When YbPdIn4 in Cmcm, no. 63 is calculated with r²SCAN, the shear modulus is 26.8 GPa, the Young's modulus E is 70.8 GPa, the negative ratio of transverse to axial strain is 0.32, the density is 8.82 g/cm³, the K is 65.4 GPa and the elastic anisotropy (universal index) is 0.93.

We ran r²SCAN on CaZn11Si in C2/m, no. 12 and found that its Im ε_inter at ħω = 3 eV is 14 and its Im ε_inter at ħω = 5 eV is 3.4.

When K6NpO6 in R-3, no. 148 is calculated with r2SCAN+U, the volume per atom is 18.8 Å3/atom.

When Sr2Pd3AgBi4 in P-4m2, no. 115 is calculated with r2SCAN+rVV10, the density is 9.30 g/cm³.

When BaAu2Ga2Sn in P-3m1 is calculated with r²SCAN, the Fermi-level density of states is 0.39 per eV per atom.

When BaPdAuGaSn in P4/nmm, no. 129 is calculated with r²SCAN, the real part ε1 of the complex permittivity for 633 nm light is -9.4 and the imaginary part of the dielectric constant at a wavelength of 633 nm is 15.

We ran r²SCAN on BaIn3Sn2 in C2/m, no. 12 and found that its DOS(EF) (with SOC) is 0.34 per eV per atom.

We ran r²SCAN on YSc7 in Fm-3m, no. 225 and found that its average atomic basin volume of yttrium from Bader analysis is 25.2 Å3 and its average atomic basin volume of scandium from Bader analysis is 24.7 Å3.